Computed values

- WMoS3Se (P3m1), ε_biax = +1.5% in the (0001) plane: GFN1-xTB (tight binding) energy difference ΔE with respect to the unstrained lattice 4.913 meV per atom, average in-plane stress (tensile positive) 2.913 GPa
- CdZnO2 (P-4m2), under uniaxial strain of +1.5% in the [100] direction: LDA energy difference ΔE with respect to the unstrained lattice 0.696 meV per atom, longitudinal stress in uniaxial tension (+) or compression (−) 1.170 GPa
- ZrTiN2 (C2/m), -4.5% strain along [001], no Poisson relaxation: PET-MAD-S 1.6 (machine-learned potential) energy difference ΔE with respect to the unstrained lattice 30.75 meV per atom, longitudinal stress in uniaxial tension (+) or compression (−) -21.19 GPa
- Ni2AgCuAl2 (Amm2), +3.6% (001) biaxial strain, out-of-plane dimension fixed: EAM (force field) (remark: doubtful: it relaxed to a cell whose proportions differ from the given one's by over 8%) energy difference ΔE with respect to the unstrained lattice 26.62 meV per atom, average in-plane stress (tensile positive) 6.615 GPa
- L12 Pd3Fe, ε_biax = -1.2% in the (001) plane: MEAM (force field) energy difference ΔE with respect to the unstrained lattice 2.042 meV per atom, average in-plane stress (tensile positive) -1.969 GPa
- WMo (Ama2), -1.2% uniaxial strain along [010]: GGA-PBE energy difference ΔE with respect to the unstrained lattice 2.026 meV per atom, longitudinal stress in uniaxial tension (+) or compression (−) -3.226 GPa
- Ga3PSb2 (Imm2), -3.6% (010) biaxial strain, out-of-plane dimension fixed: r²SCAN energy difference ΔE with respect to the unstrained lattice 35.45 meV per atom, average in-plane stress (tensile positive) -6.516 GPa
- Cd4S3Se (Pmm2), ε_biax = +1.6% in the (001) plane: r²SCAN energy difference ΔE with respect to the unstrained lattice 1.814 meV per atom, average in-plane stress (tensile positive) 0.684 GPa